Computed values

Formula; Symmetry; System; Method; Result
YScO4; Cm, No. 8; biaxially strained by +2% in the (010) plane, cell otherwise fixed; r²SCAN; "average nearest-neighbor distance 1.947 Å; minimum first-shell coordination distance d_min of Y 2.239 Å; largest Y–ligand distance in the first coordination shell 2.409 Å"
MgScIrPb; F-43m, No. 216; keeping the MgScIrSn lattice; r²SCAN; "average nearest-neighbor distance 2.843 Å; average Pb-site bond length (8 nearest neighbors) 2.843 Å"
LaY2Cd; Pmm2; on the lattice of LaY2In; PBEsol; "average nearest-neighbor distance 3.254 Å; average Cd-site bond length (12 nearest neighbors) 3.429 Å"
HfNi6Al; P-6m2, No. 187; keeping the HfNi6Sn lattice; r²SCAN; "average nearest-neighbor distance 2.540 Å; average Al-site bond length (12 nearest neighbors) 2.616 Å"
AgCdAsO4; I-4, No. 82; keeping the AgZnAsO4 lattice; HSE06; "average nearest-neighbor distance 1.855 Å; average Cd-site bond length (4 nearest neighbors) 2.158 Å"
Cs2SnHgBr6; R-3, No. 148; biaxially strained by +3.6% in the (0001) plane, cell otherwise fixed; HSE06; "average nearest-neighbor distance 3.125 Å; minimum first-shell coordination distance d_min of Cs 4.031 Å; largest Cs–ligand distance in the first coordination shell 4.378 Å"
Sr3Ga2SnSi; Imm2, No. 44; under +2.25% shear between [001] and [100]; r²SCAN; "average nearest-neighbor distance 2.874 Å; minimum first-shell coordination distance d_min of Sn 2.657 Å; largest Sn–ligand distance in the first coordination shell 2.674 Å"
SnSi3; Pmmn; on the lattice of GeSi3; r²SCAN; "average nearest-neighbor distance 2.312 Å; average Sn-site bond length (4 nearest neighbors) 2.482 Å"
TiRuAuPt; Pmmm, No. 47; keeping the TiRuIrPt lattice; r²SCAN; "average nearest-neighbor distance 2.718 Å; average Au-site bond length (12 nearest neighbors) 2.728 Å"
ScAuGe; F-43m, No. 216; keeping the ScAuSn lattice; r²SCAN; "average nearest-neighbor distance 2.801 Å; average Ge-site bond length (4 nearest neighbors) 2.801 Å"
KAgO2; C2/c, No. 15; biaxially strained by +1.5% in the (001) plane, cell otherwise fixed; r²SCAN; "average nearest-neighbor distance 2.182 Å; minimum first-shell coordination distance d_min of K 2.714 Å; largest K–ligand distance in the first coordination shell 2.986 Å"
Mo2SiGe; Cmmm, No. 65; keeping the Ti2SiGe lattice; r²SCAN; "average nearest-neighbor distance 2.590 Å; average Mo-site bond length (12 nearest neighbors) 2.798 Å"
KGaSnSeS3; P1, No. 1; keeping the KGaGeSeS3 lattice; HSE06; "average nearest-neighbor distance 2.423 Å; average Sn-site bond length (4 nearest neighbors) 2.439 Å"
HfPdAgGa; F-43m, No. 216; keeping the HfPdCuGa lattice; r²SCAN; "average nearest-neighbor distance 2.716 Å; average Ag-site bond length (8 nearest neighbors) 2.716 Å"
ScCuSSe; P3m1; on the lattice of LuCuSSe; r²SCAN; "average nearest-neighbor distance 2.411 Å; average Sc-site bond length (6 nearest neighbors) 2.723 Å"
Hf2O; P-3m1, No. 164; keeping the Ti2O lattice; r²SCAN; "average nearest-neighbor distance 2.143 Å; average Hf-site bond length (3 nearest neighbors) 2.143 Å"
NbW3Ti2C3; P3m1, No. 156; keeping the NbW3Mo2C3 lattice; r²SCAN; "average nearest-neighbor distance 2.129 Å; average Ti-site bond length (3 nearest neighbors) 2.125 Å"
LaInCN2O2; P3m1; on the lattice of LaYCN2O2; r²SCAN; "average nearest-neighbor distance 1.834 Å; average In-site bond length (4 nearest neighbors) 2.276 Å"
Ni2CuIn; P4/mmm; on the lattice of Pd2CuIn; r²SCAN; "average nearest-neighbor distance 2.747 Å; average Ni-site bond length (12 nearest neighbors) 2.787 Å"
In3Al2N3P2; R3m, No. 160; keeping the Ga3Al2N3P2 lattice; r²SCAN; "average nearest-neighbor distance 1.993 Å; average distance from the In site to its first coordination shell 2.072 Å"
InS; R3m, No. 160; keeping the InSe lattice; r2SCAN+D3(BJ); "average nearest-neighbor distance 2.566 Å; average S-site bond length (3 nearest neighbors) 2.566 Å"
Ba3S2Se; P-3m1; on the lattice of Pb3S2Se; PBEsol; "average nearest-neighbor distance 2.971 Å; average Ba-site bond length (6 nearest neighbors) 2.984 Å"
AlGeP; P3m1, No. 156; keeping the AlSiP lattice; r²SCAN; "average nearest-neighbor distance 2.347 Å; average Ge-site bond length (4 nearest neighbors) 2.389 Å"
Pd3AgCu2; P-3m1, No. 164; under +3.6% shear between [11-20] and [0001]; r²SCAN; "average nearest-neighbor distance 2.605 Å; minimum first-shell coordination distance d_min of Cu 2.573 Å; largest Cu–ligand distance in the first coordination shell 2.754 Å"
NbVO5; Ama2, No. 40; biaxially strained by +3.6% in the (001) plane, cell otherwise fixed; r²SCAN; "average nearest-neighbor distance 1.714 Å; minimum first-shell coordination distance d_min of V 1.720 Å; largest V–ligand distance in the first coordination shell 1.725 Å"
SrAl2S4; I422, No. 97; keeping the BaAl2S4 lattice; HSE06; "average nearest-neighbor distance 2.414 Å; average Sr-site bond length (8 nearest neighbors) 3.303 Å"
BeTe; F-43m, No. 216; under +4.5% shear between [110] and [001]; r²SCAN; "average nearest-neighbor distance 2.422 Å; minimum first-shell coordination distance d_min of Be 2.422 Å; largest Be–ligand distance in the first coordination shell 2.480 Å"
orthorhombic AgCNS; -; biaxially strained by -3% in the (001) plane, cell otherwise fixed; r²SCAN; "average nearest-neighbor distance 1.538 Å; minimum first-shell coordination distance d_min of Ag 2.172 Å; largest Ag–ligand distance in the first coordination shell 2.172 Å"
MgLa2SiO6; I4/m, No. 87; biaxially strained by +2.4% in the (001) plane, cell otherwise fixed; r²SCAN; "average nearest-neighbor distance 1.981 Å; minimum first-shell coordination distance d_min of Si 1.787 Å; largest Si–ligand distance in the first coordination shell 1.831 Å"
Ca3PbF8; Pm-3m, No. 221; biaxially strained by +1.6% in the (001) plane, cell otherwise fixed; r²SCAN; "average nearest-neighbor distance 2.417 Å; minimum first-shell coordination distance d_min of F 2.407 Å; largest F–ligand distance in the first coordination shell 2.929 Å"
V5Mg; Cmmm, No. 65; keeping the V5Al lattice; r²SCAN; "average nearest-neighbor distance 2.480 Å; average Mg-site bond length (14 nearest neighbors) 2.818 Å"
KInC2O6; R-3; +1.6% biaxial strain in the (0001) plane, other dimensions held; r²SCAN; "average nearest-neighbor distance 1.524 Å; minimum first-shell coordination distance d_min of K 2.771 Å; largest K–ligand distance in the first coordination shell 2.771 Å"